We ran hybrid DFT (HSE06) on Cd at a substitutional site in diamond (C) (charge +1, spin 3/2, about Td symmetry, nucleus: C with 4 C at 1.54 to 1.56 Å, 2.55 Å from the atom with the most spin, mean of 12 alike) and found that its isotropic ¹³C hyperfine coupling a is 2.89 MHz, its axial ¹³C hyperfine coupling b (A∥ = a + 2b) is -0.39 MHz, its net spin on the atom (in its Voronoi cell) is 0.014 electrons, its net s spin on the atom (in its PAW sphere) is 0.001 electrons and its net p spin on the atom (in its PAW sphere) is 0.009 electrons. We ran hybrid DFT (HSE06) on a substitutional Pt impurity at the Si site in 3C-SiC (3C polytype, charge 0, spin 1, about Cs symmetry, nucleus: C with 4 Si at 1.88 to 1.89 Å, 4.76 Å from the atom with the most spin, mean of 4 alike, the lower in isotropic coupling's size of 2 such) (remark: the ground state is unsure) and found that its isotropic ¹³C hyperfine coupling a is 4.07 MHz, its axial ¹³C hyperfine coupling b (A∥ = a + 2b) is 0.61 MHz, its net spin on the atom (in its Voronoi cell) is 0.010 electrons, its net s spin on the atom (in its PAW sphere) is 0.001 electrons and its net p spin on the atom (in its PAW sphere) is 0.005 electrons.